First-principles data

crystal, case, theory, remark, result
gas-phase reaction BCl2(OtBu) → BCl(OtBu) + Cl, -, CCSD(T)//PBE0-D3(BJ), not checked against measurements, reaction enthalpy for bond cleavage at 298 K 487.6 kJ/mol
beta-gallium oxide, "Mg atom occupying a Ga lattice site, charge -1, on the Ga site with 6 O at 1.94 to 2.07 Å, atom: O with 2 Ga at 1.81 to 1.90 Å and 1 Mg at 2.02 Å, 2.0 Å from the defect", DFT-r2SCAN, -, ground-state Bader charge of O -1.35 e; Δq_Bader(O) relative to the pristine bulk -0.05 e
H/Si(001)-(2×1) (fully covered apart from the reacting sites), "band of the antisymmetric B-H stretch of BH2 bonded to Ge and Si (one mode per cell) at the reacting site after the step BH3(g) → BH2* + H* (at the two atoms of one dimer (bare Si and bare Ge)), 2.4 nm² cell", r²SCAN+rVV10, the product may have lower forms, avg. bond length (stretching bonds) 1.204 angstrom; bond-projected interatomic force constant in Cartesian coordinates 20.3 eV/Å²
amorphous Si3N4 with 4.3 NH2 and 4.3 NH per nm², "reaction Ru(PhEt)(Et-chd) → Ru(PhEt)* + Et-chd (Ru(PhEt)(Et-chd) = (1-ethyl-1,4-cyclohexadiene)(ethylbenzene)ruthenium), 1.16 nm² cell", r²SCAN+rVV10, not checked against measurements; its edge-sharing tetrahedra may be unusually reactive; one patch of a glass that a learned potential made; the slab has a lower form, "ΔE, separated reactants → adsorbed products 1.05 eV; reaction energy between isolated reactants and isolated products 1.61 eV; reaction energy for desorption of the gaseous product 0.56 eV"
Al-doped tetragonal (P42/nmc) ZrO₂ with Al on 6.25% of cation sites and compensating vacancies on 1.56% of O sites, "clamped to the polar phase's (001) plane at -2% biaxial strain, in its own lowest orientation, one quasi-random Zr30Al2O63 cell", HSE06 on r²SCAN+rVV10 geometries, the same calculation in r2SCAN+rVV10 missed its lab check, relative energy with respect to the ferroelectric Pca2_1 film -5.2 meV per formula unit
amorphous InGaZnO₄ cooled from the melt at 3 K/ps, "H atom (of a hydroxyl; nearest O at 0.979 and 2.00 Å; its O has Ga at 1.94 Å (which has 4 O), Zn at 2.08 Å (4 O), In at 2.46 Å (5 O)) at interstitial H (charge -1; as a hydroxyl; nearest metals Ga at 2.4 Å, In at 2.4 Å, Zn at 2.4 Å, In at 2.7 Å and Ga at 3.4 Å)", LAK on r²SCAN geometries, "such values missed their lab check, which had only other elements; a learned potential made the glass; metals trap two of the electrons, and in HSE06 such forms are almost never as stable as charge +1; includes a lasting rearrangement of the glass", ²H quadrupolar coupling constant (C_Q) 0.255 MHz; electric field gradient asymmetry parameter 0.01
polar dissociation of an isolated SiF₃(OH) molecule to SiF₂(OH)⁺ and F⁻ by electron impact, -, ωB97M-V//ωB97X-D3(BJ), not checked against measurements, thermochemical onset at 0 K 11.82 eV
neutral Ti atom interacting with a neutral Co atom in vacuum, "lowest electronic state found, classical scattering by the repulsive part of the potential, by centre-of-mass energy", scalar-relativistic LDA, not checked against measurements, transport cross-section σtr at E = 100 eV 2.80 Å²; transport cross-section σtr at E = 300 eV 1.78 Å²; transport cross-section σtr at E = 1000 eV 0.991 Å²; transport cross-section σtr at E = 3000 eV 0.507 Å²